Calculated properties

Compound, Case, Functional, Remark, Switching barrier Eb [meV per formula unit]
"polar orthorhombic (Pca2_1) HfO2, La on 3.12% of cation sites, Gd on 3.12% of cation sites, compensating O vacancies on 1.56% of O sites", "zero pressure, single Hf30LaGdO63 SQS realization, uniform (no nucleation or domain walls) switching through the tetragonal phase", HSE06 on r²SCAN+rVV10 geometries, not checked against measurements; the tetragonal structure is distorted, 58.5